Relaxed structures from a DFT study of Lu on W's site in free-standing monolayer 2H-WS2

They can include metastable forms and reference structures, such as a clean host or a free molecule. Learned potentials proposed many of the starting structures, and made any amorphous part.

A slab (LuS72W35, charge +2, net moment 1 μB), relaxed in r2SCAN+rVV10:
108
Lattice="19.0199 0 0 -9.5099 16.4717 0 0 0 19" pbc="T T F"
S 6.348 1.835 7.935
S 9.51 1.831 7.929
S 12.671 1.834 7.934
S 0.001 2.027 7.929
S 4.766 4.573 7.936
S 7.927 4.574 7.936
S 11.093 4.575 7.935
S 14.255 4.573 7.936
S -1.606 4.671 7.92
S 1.607 4.673 7.919
S -3.178 7.342 7.931
S 3.179 7.342 7.932
S 6.346 7.316 7.931
S 9.51 7.312 7.934
S 12.674 7.316 7.93
S 0 7.355 7.931
S -4.741 10.046 7.93
S 4.741 10.046 7.93
S -1.581 10.068 7.928
S 1.581 10.068 7.928
S 7.924 10.051 7.935
S 11.095 10.052 7.935
S -6.28 12.749 7.928
S 6.282 12.749 7.929
S -3.14 12.791 7.93
S 0 12.8 7.928
S 3.14 12.791 7.93
S -7.753 15.463 7.923
S -4.663 15.522 7.922
S -1.564 15.55 7.932
S 1.564 15.55 7.932
S 4.665 15.523 7.924
S 7.755 15.463 7.923
S 3.144 1.818 7.965
S 15.874 1.82 7.963
S 9.511 12.811 7.955
W 6.376 0.002 9.5
W 9.51 0.002 9.5
W 12.644 0.002 9.5
W 4.751 2.738 9.5
W 7.933 2.743 9.5
W 11.087 2.743 9.5
W 14.268 2.737 9.5
W -1.593 2.89 9.5
W 1.592 2.893 9.5
W 0.001 5.537 9.5
W 3.193 5.52 9.5
W 6.343 5.494 9.5
W 9.51 5.486 9.5
W 12.677 5.494 9.5
W 15.827 5.521 9.499
W 4.762 8.231 9.5
W 7.926 8.226 9.5
W 11.095 8.226 9.5
W 14.258 8.231 9.499
W -1.588 8.254 9.499
W 1.588 8.255 9.5
W 6.321 10.943 9.501
W 12.7 10.943 9.5
W -3.158 10.967 9.5
W 0 10.977 9.5
W 3.158 10.968 9.5
W 9.51 10.97 9.501
W -7.838 13.652 9.501
W -4.712 13.698 9.5
W -1.566 13.716 9.5
W 1.567 13.715 9.5
W 4.712 13.697 9.501
W 7.839 13.654 9.501
W -6.215 16.4 9.5
W 6.219 16.403 9.501
Lu 9.511 16.459 9.502
S 3.144 1.818 11.036
S 15.874 1.821 11.037
S 9.512 12.811 11.047
S 6.348 1.835 11.065
S 9.51 1.831 11.07
S 12.671 1.835 11.065
S 0.001 2.028 11.072
S 4.766 4.573 11.064
S 7.927 4.574 11.064
S 11.093 4.575 11.064
S 14.255 4.573 11.064
S -1.606 4.672 11.079
S 1.607 4.673 11.081
S -3.178 7.342 11.068
S 3.178 7.342 11.068
S 6.346 7.316 11.07
S 9.51 7.312 11.066
S 12.674 7.316 11.069
S 0 7.355 11.068
S -4.74 10.046 11.07
S 4.741 10.046 11.07
S -1.581 10.068 11.071
S 1.581 10.068 11.072
S 7.925 10.051 11.066
S 11.095 10.051 11.065
S -6.28 12.749 11.072
S 6.281 12.749 11.072
S -3.139 12.79 11.069
S 0 12.8 11.072
S 3.14 12.791 11.07
S -7.752 15.463 11.079
S -4.662 15.522 11.079
S -1.564 15.549 11.067
S 1.564 15.55 11.068
S 4.664 15.523 11.077
S 7.754 15.463 11.079

A slab (LuS72W35, net moment 1 μB), relaxed in r2SCAN+rVV10:
108
Lattice="19.0199 0 0 -9.5099 16.4717 0 0 0 19" pbc="T T F"
S 6.347 1.835 7.937
S 9.512 1.834 7.933
S 12.674 1.834 7.935
S 0.005 2.012 7.919
S -1.601 4.648 7.934
S 4.763 4.578 7.935
S 7.929 4.576 7.935
S 11.094 4.577 7.934
S 14.26 4.58 7.935
S 1.605 4.655 7.928
S -3.173 7.34 7.93
S 3.177 7.339 7.932
S 6.344 7.318 7.934
S 9.512 7.318 7.935
S 12.679 7.317 7.933
S 0.002 7.351 7.93
S -4.737 10.049 7.93
S -1.577 10.067 7.929
S 1.582 10.068 7.929
S 4.743 10.051 7.931
S 7.927 10.058 7.934
S 11.096 10.058 7.936
S -6.273 12.752 7.925
S -3.138 12.793 7.93
S 0.004 12.804 7.929
S 3.145 12.795 7.928
S 6.282 12.756 7.927
S -7.752 15.458 7.914
S -4.669 15.529 7.925
S 4.684 15.536 7.932
S 7.771 15.463 7.917
S -1.561 15.55 7.93
S 1.568 15.551 7.929
S 3.162 1.817 7.961
S 15.855 1.829 7.953
S 9.518 12.825 7.96
W 9.513 0.001 9.497
W 4.758 2.748 9.5
W 7.932 2.746 9.498
W 11.093 2.748 9.498
W 14.263 2.747 9.498
W -1.599 2.839 9.5
W 1.588 2.856 9.501
W -3.186 5.525 9.499
W 0.004 5.54 9.5
W 3.19 5.522 9.5
W 6.345 5.492 9.499
W 9.511 5.49 9.498
W 12.677 5.492 9.498
W -4.754 8.233 9.498
W -1.584 8.249 9.498
W 4.758 8.235 9.498
W 7.927 8.232 9.498
W 11.098 8.23 9.498
W 1.588 8.251 9.499
W -6.315 10.948 9.498
W 6.323 10.949 9.498
W -3.154 10.969 9.498
W 0.003 10.98 9.498
W 3.159 10.972 9.498
W 9.509 10.978 9.498
W -7.823 13.652 9.499
W -4.709 13.701 9.498
W -1.566 13.719 9.498
W 1.575 13.72 9.497
W 4.714 13.699 9.498
W 7.832 13.67 9.498
W -6.223 16.42 9.5
W 6.253 16.438 9.499
Lu -9.497 16.465 9.501
W -3.129 16.468 9.498
W 3.133 16.47 9.497
S 3.163 1.817 11.039
S 15.853 1.829 11.045
S 9.518 12.824 11.038
S 6.349 1.834 11.061
S 9.513 1.833 11.063
S 12.673 1.833 11.061
S 0.004 2.013 11.083
S -1.602 4.649 11.065
S 4.764 4.579 11.064
S 7.929 4.576 11.062
S 11.094 4.577 11.062
S 14.259 4.58 11.061
S 1.605 4.656 11.072
S -3.173 7.34 11.067
S 3.177 7.34 11.066
S 6.345 7.319 11.063
S 9.512 7.318 11.061
S 12.679 7.318 11.063
S 0.002 7.352 11.068
S -4.737 10.049 11.066
S -1.577 10.067 11.066
S 1.582 10.069 11.067
S 4.742 10.052 11.065
S 7.926 10.058 11.062
S 11.096 10.058 11.06
S -6.272 12.751 11.072
S -3.138 12.793 11.066
S 0.004 12.805 11.066
S 3.145 12.795 11.067
S 6.281 12.756 11.069
S -7.751 15.457 11.086
S -4.668 15.528 11.073
S 4.683 15.536 11.063
S 7.769 15.462 11.081
S -1.56 15.55 11.065
S 1.568 15.55 11.066

A slab (LuS72W35, net moment 3 μB), relaxed in r2SCAN+rVV10:
108
Lattice="19.0199 0 0 -9.5099 16.4717 0 0 0 19" pbc="T T F"
S 6.348 1.834 7.936
S 9.512 1.833 7.934
S 12.675 1.834 7.937
S 0.001 2.007 7.901
S -1.599 4.649 7.925
S 1.602 4.649 7.924
S 4.763 4.58 7.936
S 7.929 4.577 7.936
S 11.094 4.577 7.936
S 14.26 4.579 7.936
S -3.174 7.339 7.932
S 0.001 7.35 7.932
S 3.176 7.339 7.932
S 6.344 7.32 7.934
S 9.511 7.319 7.937
S 12.678 7.32 7.934
S -4.74 10.053 7.932
S -1.578 10.069 7.931
S 1.582 10.069 7.931
S 4.743 10.053 7.933
S 7.927 10.059 7.937
S 11.096 10.059 7.937
S -6.284 12.762 7.925
S -3.144 12.797 7.932
S 0.002 12.806 7.931
S 3.147 12.798 7.933
S 6.286 12.762 7.926
S -7.77 15.468 7.902
S -4.682 15.534 7.924
S 4.685 15.534 7.926
S 7.774 15.469 7.903
S -1.565 15.552 7.932
S 1.569 15.552 7.933
S 3.161 1.825 7.959
S 15.861 1.824 7.96
S 9.511 12.823 7.961
Lu 0.002 0 9.499
W 9.511 0.002 9.499
W 4.761 2.748 9.499
W 7.931 2.747 9.499
W 11.092 2.747 9.499
W 14.262 2.748 9.5
W -1.593 2.856 9.5
W 1.596 2.856 9.499
W -3.183 5.52 9.499
W 0.001 5.533 9.499
W 3.186 5.52 9.499
W 6.344 5.494 9.499
W 9.511 5.491 9.499
W 12.678 5.494 9.499
W -4.755 8.235 9.499
W 4.758 8.235 9.499
W 7.925 8.232 9.5
W 11.097 8.232 9.499
W -1.585 8.251 9.499
W 1.588 8.251 9.499
W -6.32 10.954 9.499
W -3.157 10.972 9.499
W 0.001 10.981 9.499
W 3.159 10.973 9.5
W 6.323 10.954 9.5
W 9.511 10.976 9.5
W -7.833 13.663 9.5
W -4.717 13.706 9.499
W -1.57 13.721 9.499
W 1.573 13.721 9.5
W 4.72 13.706 9.501
W 7.835 13.663 9.502
W -6.238 16.424 9.5
W 6.241 16.425 9.501
W -3.136 16.469 9.499
W 3.139 16.47 9.5
S 3.162 1.825 11.039
S 15.861 1.825 11.04
S 9.511 12.823 11.041
S 6.348 1.834 11.062
S 9.511 1.833 11.064
S 12.675 1.835 11.063
S 0.002 2.007 11.097
S -1.599 4.649 11.074
S 1.602 4.649 11.073
S 4.763 4.579 11.062
S 7.928 4.577 11.062
S 11.094 4.577 11.062
S 14.26 4.58 11.063
S -3.173 7.339 11.066
S 0.001 7.35 11.066
S 3.176 7.339 11.066
S 6.344 7.319 11.064
S 9.511 7.318 11.062
S 12.679 7.32 11.064
S -4.74 10.053 11.066
S -1.579 10.069 11.067
S 1.581 10.069 11.067
S 4.743 10.053 11.067
S 7.926 10.058 11.063
S 11.097 10.059 11.063
S -6.283 12.761 11.074
S -3.144 12.797 11.066
S 0.001 12.806 11.067
S 3.146 12.797 11.067
S 6.285 12.761 11.075
S -7.77 15.469 11.098
S -4.682 15.533 11.074
S 4.685 15.534 11.075
S 7.775 15.469 11.099
S -1.565 15.552 11.066
S 1.568 15.552 11.066

A slab (LuS72W35, charge +1, net moment 2 μB), relaxed in r2SCAN+rVV10:
108
Lattice="19.0199 0 0 -9.5099 16.4717 0 0 0 19" pbc="T T F"
S 6.35 1.837 7.935
S 9.512 1.835 7.932
S 12.675 1.837 7.936
S 0.002 2.025 7.924
S 4.766 4.58 7.935
S 7.93 4.578 7.935
S 11.094 4.578 7.935
S 14.258 4.579 7.936
S -1.603 4.665 7.926
S 1.607 4.664 7.926
S -3.175 7.343 7.931
S 3.179 7.343 7.931
S 6.346 7.319 7.932
S 9.512 7.318 7.935
S 12.678 7.319 7.932
S 0.002 7.356 7.93
S -4.738 10.05 7.931
S -1.577 10.07 7.929
S 1.581 10.07 7.929
S 4.742 10.05 7.931
S 7.928 10.057 7.936
S 11.096 10.057 7.936
S -6.272 12.751 7.926
S -3.138 12.794 7.93
S 0.002 12.805 7.929
S 3.142 12.794 7.93
S 6.276 12.751 7.927
S -7.754 15.46 7.923
S -4.667 15.531 7.926
S 4.67 15.53 7.927
S 7.758 15.46 7.924
S -1.561 15.552 7.931
S 1.565 15.552 7.931
S 3.16 1.823 7.96
S 15.865 1.823 7.961
S 9.512 12.826 7.96
Lu 0.003 0 9.501
W 6.382 0.001 9.499
W 9.512 0.005 9.499
W 12.642 0.002 9.5
W 4.758 2.747 9.499
W 7.933 2.748 9.499
W 11.092 2.748 9.499
W 14.266 2.746 9.5
W -1.592 2.871 9.5
W 1.596 2.87 9.499
W -3.189 5.525 9.499
W 0.002 5.543 9.499
W 3.192 5.525 9.499
W 6.346 5.495 9.499
W 9.512 5.491 9.499
W 12.678 5.495 9.499
W 4.76 8.234 9.499
W 7.926 8.231 9.499
W 11.098 8.231 9.499
W 14.263 8.235 9.499
W -1.585 8.254 9.499
W 1.589 8.254 9.499
W -6.319 10.947 9.5
W 6.323 10.947 9.5
W -3.154 10.971 9.499
W 0.002 10.982 9.499
W 3.158 10.971 9.5
W 9.512 10.98 9.5
W -7.821 13.657 9.5
W -4.708 13.701 9.499
W -1.567 13.72 9.499
W 1.571 13.72 9.5
W 4.712 13.701 9.5
W 7.825 13.657 9.5
W -6.226 16.419 9.5
W 6.229 16.417 9.5
S 3.16 1.823 11.039
S 15.865 1.823 11.039
S 9.512 12.826 11.039
S 6.35 1.837 11.063
S 9.512 1.835 11.067
S 12.675 1.837 11.064
S 0.002 2.026 11.076
S 4.766 4.58 11.063
S 7.93 4.578 11.063
S 11.094 4.578 11.063
S 14.258 4.579 11.064
S -1.603 4.665 11.073
S 1.607 4.664 11.072
S -3.175 7.343 11.068
S 3.179 7.343 11.068
S 6.346 7.319 11.066
S 9.512 7.318 11.064
S 12.678 7.319 11.067
S 0.002 7.356 11.068
S 4.742 10.05 11.068
S -4.738 10.05 11.068
S -1.577 10.07 11.069
S 1.581 10.07 11.069
S 7.928 10.057 11.064
S 11.096 10.057 11.063
S -6.272 12.75 11.073
S -3.138 12.794 11.068
S 0.002 12.805 11.07
S 3.142 12.794 11.069
S 6.276 12.75 11.073
S -7.754 15.46 11.077
S -4.667 15.531 11.073
S 4.67 15.53 11.073
S 7.758 15.46 11.077
S -1.561 15.552 11.068
S 1.565 15.552 11.068

A slab (LuS72W35, charge +1), relaxed in r2SCAN+rVV10:
108
Lattice="19.0199 0 0 -9.5099 16.4717 0 0 0 19" pbc="T T F"
S 6.34 1.835 7.934
S 9.511 1.833 7.929
S 12.669 1.833 7.931
S 0.009 2.029 7.932
S 4.76 4.572 7.935
S 7.923 4.574 7.932
S 11.091 4.578 7.931
S 14.256 4.578 7.936
S -1.608 4.657 7.932
S 1.601 4.679 7.917
S -3.177 7.344 7.925
S 3.177 7.343 7.928
S 6.343 7.319 7.928
S 9.51 7.314 7.93
S 12.673 7.316 7.928
S -0.001 7.357 7.927
S -4.738 10.047 7.924
S -1.58 10.068 7.923
S 1.582 10.073 7.923
S 4.743 10.053 7.925
S 7.922 10.054 7.93
S 11.094 10.056 7.935
S -6.282 12.751 7.931
S -3.139 12.792 7.926
S 0.005 12.804 7.922
S 3.145 12.796 7.922
S 6.293 12.761 7.936
S -7.748 15.465 7.93
S -4.657 15.517 7.916
S 4.687 15.539 7.936
S 7.778 15.473 7.93
S -1.562 15.55 7.928
S 1.569 15.552 7.925
S 3.131 1.808 7.977
S 15.856 1.841 7.954
S 9.522 12.808 7.951
Lu 0.012 0.004 9.512
W 6.377 0 9.497
W 9.512 0.001 9.494
W 12.641 0.002 9.496
W 4.746 2.739 9.5
W 7.929 2.743 9.496
W 11.09 2.749 9.496
W 14.257 2.742 9.499
W -1.616 2.854 9.503
W 1.577 2.909 9.504
W -3.191 5.531 9.498
W 0.001 5.545 9.499
W 3.189 5.522 9.498
W 6.34 5.494 9.496
W 9.507 5.488 9.495
W 12.673 5.493 9.496
W 4.758 8.237 9.494
W 7.926 8.229 9.495
W 11.094 8.228 9.495
W 14.261 8.233 9.495
W -1.588 8.253 9.495
W 1.587 8.259 9.494
W -6.314 10.942 9.497
W 6.323 10.945 9.496
W -3.157 10.969 9.494
W 0 10.981 9.492
W 3.16 10.975 9.493
W 9.504 10.974 9.498
W -7.851 13.645 9.502
W -4.707 13.699 9.498
W -1.564 13.716 9.494
W 1.575 13.719 9.493
W 4.709 13.699 9.497
W 7.862 13.679 9.501
W -6.204 16.381 9.503
W 6.265 16.437 9.502
S 3.135 1.809 11.029
S 15.853 1.841 11.05
S 6.343 1.835 11.061
S 9.511 1.831 11.062
S 12.666 1.832 11.064
S 0.009 2.036 11.081
S 4.762 4.574 11.061
S 7.924 4.574 11.058
S 11.09 4.578 11.06
S 14.254 4.58 11.059
S -1.609 4.663 11.068
S 1.602 4.685 11.084
S -3.177 7.347 11.066
S 3.177 7.346 11.062
S 6.343 7.32 11.061
S 9.51 7.314 11.06
S 12.674 7.317 11.063
S 0 7.361 11.065
S -4.736 10.047 11.066
S -1.579 10.069 11.064
S 1.581 10.074 11.064
S 4.741 10.053 11.064
S 7.92 10.052 11.062
S 11.094 10.054 11.058
S -6.279 12.747 11.066
S -3.135 12.79 11.064
S 0.005 12.803 11.064
S 3.142 12.794 11.067
S 6.289 12.758 11.059
S 9.521 12.805 11.05
S -7.741 15.461 11.082
S -4.652 15.515 11.082
S -1.56 15.548 11.062
S 1.567 15.55 11.064
S 4.682 15.536 11.061
S 7.771 15.468 11.08

A slab (LuS72W35, charge +1, net moment 2 μB), relaxed in HSE06:
108
Lattice="18.9535 0 0 -9.4768 16.4142 0 0 0 19" pbc="T T F"
S 6.327 1.83 7.94
S 9.478 1.828 7.937
S 12.628 1.83 7.94
S -0.001 2.038 7.926
S 4.749 4.564 7.94
S 7.902 4.561 7.94
S 11.054 4.561 7.94
S 14.206 4.562 7.94
S -1.6 4.656 7.928
S 1.601 4.654 7.928
S -3.166 7.318 7.936
S 0.001 7.333 7.935
S 3.167 7.318 7.936
S 6.323 7.292 7.938
S 9.477 7.291 7.94
S 12.632 7.292 7.938
S -4.722 10.013 7.936
S -1.573 10.034 7.934
S 1.574 10.034 7.934
S 4.723 10.013 7.936
S 7.899 10.02 7.94
S 11.055 10.02 7.941
S -6.246 12.701 7.929
S -3.126 12.748 7.935
S 3.127 12.747 7.935
S 6.247 12.7 7.929
S 0 12.759 7.934
S -7.712 15.395 7.923
S 7.712 15.396 7.927
S -4.646 15.473 7.929
S -1.556 15.497 7.936
S 1.556 15.497 7.936
S 4.644 15.472 7.929
S 3.147 1.815 7.967
S 15.811 1.814 7.97
S 9.479 12.781 7.968
W 6.359 0 9.5
W 9.477 0.004 9.5
W 12.595 0 9.5
W 4.744 2.738 9.499
W 7.904 2.738 9.5
W 11.052 2.737 9.5
W 14.213 2.737 9.5
W -1.587 2.876 9.5
W 1.591 2.871 9.499
W -3.179 5.507 9.5
W 0.001 5.527 9.5
W 3.18 5.507 9.499
W 6.323 5.474 9.5
W 9.477 5.471 9.5
W 12.632 5.474 9.5
W -1.581 8.225 9.5
W 1.583 8.225 9.5
W 4.742 8.205 9.5
W 7.898 8.201 9.5
W 11.057 8.2 9.5
W 14.212 8.205 9.5
W -6.297 10.907 9.5
W -3.144 10.931 9.5
W 0 10.942 9.5
W 3.145 10.931 9.5
W 6.298 10.906 9.5
W 9.477 10.937 9.5
W -7.785 13.6 9.5
W 4.691 13.65 9.5
W 7.786 13.601 9.5
W -4.69 13.651 9.5
W -1.562 13.671 9.5
W 1.563 13.671 9.5
Lu -9.471 16.412 9.5
W -6.194 16.357 9.5
W 6.193 16.351 9.5
S 3.147 1.816 11.032
S 15.812 1.814 11.031
S 9.479 12.781 11.032
S 6.327 1.83 11.059
S 9.477 1.828 11.062
S 12.628 1.83 11.06
S 0 2.038 11.074
S 4.749 4.563 11.059
S 7.901 4.561 11.059
S 11.054 4.561 11.059
S 14.206 4.563 11.06
S -1.6 4.656 11.072
S 1.602 4.653 11.071
S -3.166 7.318 11.064
S 0.001 7.333 11.065
S 3.167 7.317 11.064
S 6.323 7.292 11.062
S 9.477 7.291 11.06
S 12.632 7.292 11.062
S -4.722 10.013 11.064
S -1.573 10.034 11.066
S 1.574 10.034 11.065
S 4.723 10.013 11.064
S 7.899 10.019 11.06
S 11.055 10.02 11.06
S -6.246 12.701 11.071
S -3.126 12.748 11.065
S 3.127 12.747 11.065
S 6.247 12.7 11.071
S 0 12.759 11.066
S -7.711 15.395 11.077
S 7.712 15.396 11.074
S -4.646 15.473 11.071
S -1.556 15.497 11.064
S 1.556 15.497 11.064
S 4.644 15.472 11.072

A slab (LuS72W35, charge +1), relaxed in HSE06:
108
Lattice="18.9535 0 0 -9.4768 16.4142 0 0 0 19" pbc="T T F"
S 6.32 1.829 7.941
S 9.477 1.826 7.939
S 12.621 1.827 7.937
S 0.009 2.048 7.925
S -1.605 4.65 7.934
S 4.745 4.557 7.942
S 7.897 4.559 7.942
S 11.05 4.562 7.94
S 14.203 4.564 7.943
S 1.597 4.676 7.918
S -3.168 7.32 7.934
S -0.002 7.336 7.936
S 3.167 7.321 7.938
S 6.32 7.293 7.939
S 9.476 7.288 7.94
S 12.629 7.291 7.938
S -4.721 10.011 7.934
S -1.574 10.034 7.936
S 1.576 10.038 7.935
S 4.724 10.018 7.935
S 7.892 10.015 7.938
S 11.055 10.017 7.943
S -6.256 12.701 7.936
S -3.125 12.744 7.936
S 6.266 12.711 7.941
S 0.005 12.759 7.935
S 3.132 12.75 7.932
S -7.698 15.399 7.924
S 7.732 15.407 7.926
S -4.63 15.458 7.918
S -1.554 15.496 7.939
S 1.561 15.496 7.936
S 4.662 15.482 7.94
S 3.118 1.8 7.983
S 15.797 1.837 7.955
S 9.489 12.757 7.953
Lu 0.016 0.005 9.495
W 6.356 -0.001 9.501
W 9.48 0.001 9.501
W 12.595 0.003 9.5
W 4.732 2.731 9.501
W 7.9 2.734 9.501
W 11.05 2.74 9.5
W 14.204 2.732 9.499
W -1.618 2.854 9.499
W 1.57 2.916 9.5
W -3.18 5.514 9.5
W 0.001 5.53 9.5
W 3.178 5.505 9.5
W 6.318 5.474 9.501
W 9.474 5.469 9.501
W 12.627 5.475 9.5
W -1.584 8.226 9.501
W 1.581 8.23 9.501
W 4.742 8.209 9.5
W 7.898 8.199 9.5
W 11.055 8.197 9.5
W 14.21 8.204 9.501
W -6.291 10.903 9.5
W -3.146 10.929 9.501
W 0.001 10.943 9.501
W 3.148 10.937 9.501
W 6.299 10.905 9.5
W 9.469 10.932 9.5
W -7.823 13.587 9.499
W -4.687 13.65 9.5
W 7.831 13.628 9.498
W -1.559 13.668 9.501
W 1.569 13.671 9.501
W 4.691 13.651 9.499
W -6.168 16.315 9.5
W 6.238 16.375 9.498
S 3.117 1.8 11.017
S 15.798 1.836 11.042
S 9.488 12.758 11.044
S 6.32 1.83 11.06
S 9.477 1.826 11.062
S 12.621 1.826 11.062
S 0.009 2.045 11.071
S -1.605 4.648 11.065
S 4.745 4.557 11.059
S 7.897 4.559 11.059
S 11.051 4.562 11.061
S 14.203 4.563 11.057
S 1.596 4.675 11.082
S -3.168 7.32 11.067
S -0.002 7.336 11.065
S 3.167 7.321 11.063
S 6.321 7.293 11.062
S 9.476 7.288 11.061
S 12.629 7.291 11.063
S -4.722 10.011 11.067
S -1.574 10.034 11.066
S 1.576 10.038 11.067
S 4.725 10.018 11.065
S 7.892 10.016 11.062
S 11.054 10.017 11.057
S -6.257 12.702 11.063
S -3.125 12.744 11.066
S 6.267 12.712 11.057
S 0.005 12.759 11.067
S 3.133 12.751 11.068
S -7.701 15.401 11.073
S 7.734 15.408 11.068
S -4.63 15.458 11.082
S -1.554 15.496 11.063
S 1.562 15.496 11.065
S 4.664 15.483 11.058

A slab (LuS72W35, net moment 3 μB), relaxed in HSE06:
108
Lattice="18.9535 0 0 -9.4768 16.4142 0 0 0 19" pbc="T T F"
S 6.325 1.827 7.942
S 9.477 1.827 7.94
S 12.629 1.827 7.941
S 0 2.016 7.904
S -1.595 4.638 7.929
S 1.596 4.638 7.929
S 4.746 4.563 7.942
S 7.9 4.561 7.942
S 11.054 4.561 7.942
S 14.209 4.564 7.941
S -3.163 7.314 7.938
S 0.001 7.326 7.937
S 3.165 7.314 7.938
S 6.321 7.293 7.94
S 9.477 7.292 7.942
S 12.633 7.294 7.94
S -4.724 10.017 7.938
S -1.573 10.034 7.936
S 1.575 10.034 7.936
S 4.725 10.017 7.938
S 7.898 10.023 7.942
S 11.057 10.023 7.942
S -6.257 12.713 7.929
S 6.259 12.713 7.929
S -3.132 12.751 7.937
S 0.001 12.76 7.936
S 3.133 12.751 7.937
S -7.73 15.406 7.904
S 7.732 15.406 7.903
S -4.662 15.477 7.929
S -1.56 15.497 7.938
S 1.561 15.497 7.937
S 4.663 15.477 7.928
S 3.15 1.818 7.968
S 15.805 1.818 7.967
S 9.478 12.778 7.968
Lu 0 0 9.5
W 9.477 0.001 9.5
W 4.745 2.739 9.501
W 7.902 2.737 9.5
W 11.053 2.737 9.5
W 14.209 2.739 9.5
W -1.59 2.856 9.5
W 1.591 2.855 9.501
W -3.173 5.503 9.5
W 0.001 5.517 9.5
W 3.174 5.502 9.501
W 6.322 5.474 9.501
W 9.477 5.471 9.5
W 12.633 5.474 9.5
W -4.739 8.206 9.5
W -1.58 8.222 9.5
W 1.582 8.222 9.5
W 4.74 8.206 9.5
W 7.897 8.202 9.5
W 11.057 8.202 9.5
W -6.298 10.914 9.5
W -3.146 10.933 9.5
W 0.001 10.943 9.5
W 3.147 10.933 9.5
W 6.299 10.914 9.5
W 9.477 10.935 9.501
W -7.798 13.608 9.501
W 7.799 13.609 9.5
W -4.698 13.655 9.5
W -1.564 13.672 9.5
W 1.566 13.672 9.5
W 4.699 13.655 9.5
W -6.207 16.363 9.501
W -3.124 16.411 9.501
W 3.125 16.411 9.5
W 6.209 16.363 9.499
S 3.15 1.818 11.033
S 15.805 1.818 11.032
S 9.477 12.778 11.033
S 6.326 1.827 11.059
S 9.478 1.827 11.06
S 12.629 1.827 11.058
S 0 2.015 11.097
S -1.595 4.638 11.072
S 1.596 4.638 11.072
S 4.746 4.563 11.059
S 7.9 4.561 11.059
S 11.055 4.561 11.058
S 14.209 4.563 11.059
S -3.163 7.314 11.062
S 0.001 7.326 11.063
S 3.165 7.314 11.063
S 6.321 7.293 11.061
S 9.477 7.292 11.059
S 12.634 7.293 11.06
S -4.724 10.017 11.063
S -1.573 10.034 11.064
S 1.575 10.034 11.064
S 4.725 10.017 11.063
S 7.898 10.023 11.059
S 11.057 10.023 11.059
S -6.257 12.713 11.072
S 6.258 12.713 11.071
S -3.131 12.751 11.063
S 0.001 12.76 11.064
S 3.133 12.751 11.063
S -7.731 15.406 11.097
S 7.732 15.406 11.096
S -4.661 15.477 11.072
S -1.559 15.497 11.063
S 1.561 15.497 11.062
S 4.663 15.477 11.071

A slab (LuS72W35, net moment 1 μB), relaxed in HSE06:
108
Lattice="18.9535 0 0 -9.4768 16.4142 0 0 0 19" pbc="T T F"
S 6.326 1.826 7.94
S 9.477 1.826 7.941
S 12.628 1.826 7.942
S 0 2.034 7.913
S -1.598 4.648 7.93
S 1.598 4.648 7.928
S 4.746 4.562 7.941
S 7.9 4.56 7.941
S 11.054 4.559 7.942
S 14.208 4.562 7.943
S -3.165 7.317 7.937
S 0 7.33 7.936
S 3.165 7.317 7.936
S 6.321 7.293 7.939
S 9.477 7.29 7.941
S 12.632 7.292 7.94
S -4.723 10.015 7.936
S -1.574 10.035 7.936
S 1.574 10.035 7.936
S 4.723 10.016 7.936
S 7.896 10.02 7.941
S 11.057 10.02 7.941
S -6.259 12.709 7.936
S -3.13 12.749 7.935
S 3.13 12.749 7.936
S 6.259 12.71 7.937
S 0 12.76 7.936
S -7.727 15.404 7.917
S 7.726 15.404 7.918
S -4.657 15.475 7.931
S -1.559 15.495 7.937
S 1.559 15.495 7.938
S 4.657 15.475 7.933
S 3.144 1.821 7.967
S 15.809 1.821 7.969
S 9.477 12.769 7.962
Lu 0 0.014 9.5
W 9.477 -0.001 9.501
W 4.744 2.735 9.499
W 7.901 2.736 9.5
W 11.053 2.736 9.501
W 14.21 2.735 9.501
W -1.595 2.866 9.501
W 1.595 2.866 9.499
W -3.176 5.507 9.501
W 0 5.524 9.5
W 3.176 5.507 9.499
W 6.322 5.473 9.499
W 9.477 5.469 9.5
W 12.632 5.473 9.501
W -1.582 8.224 9.5
W 1.582 8.224 9.5
W 4.74 8.206 9.5
W 7.898 8.2 9.5
W 11.055 8.2 9.5
W 14.213 8.206 9.5
W -6.296 10.907 9.5
W -3.146 10.933 9.5
W 0 10.942 9.5
W 3.147 10.933 9.5
W 6.296 10.908 9.5
W 9.477 10.934 9.5
W -7.814 13.61 9.5
W 7.814 13.61 9.501
W -4.692 13.652 9.5
W -1.565 13.67 9.5
W 1.565 13.67 9.501
W 4.693 13.652 9.501
W -6.213 16.357 9.499
W -3.121 16.411 9.5
W 3.121 16.412 9.501
W 6.213 16.357 9.501
S 3.145 1.821 11.031
S 15.809 1.821 11.033
S 9.477 12.768 11.039
S 6.325 1.826 11.059
S 9.476 1.826 11.06
S 12.628 1.826 11.061
S 0.001 2.034 11.087
S -1.597 4.648 11.071
S 1.598 4.648 11.07
S 4.746 4.562 11.057
S 7.899 4.56 11.058
S 11.054 4.56 11.059
S 14.208 4.562 11.059
S -3.165 7.317 11.064
S 0 7.33 11.064
S 3.165 7.317 11.063
S 6.321 7.292 11.06
S 9.477 7.29 11.059
S 12.632 7.293 11.061
S -4.723 10.015 11.064
S -1.574 10.035 11.064
S 1.574 10.034 11.064
S 4.723 10.015 11.064
S 7.896 10.02 11.059
S 11.057 10.02 11.059
S -6.259 12.709 11.064
S -3.13 12.749 11.065
S 3.13 12.749 11.066
S 6.259 12.709 11.064
S 0 12.759 11.065
S -7.726 15.404 11.082
S 7.727 15.404 11.083
S -4.657 15.475 11.068
S -1.559 15.495 11.063
S 1.559 15.495 11.064
S 4.657 15.475 11.07
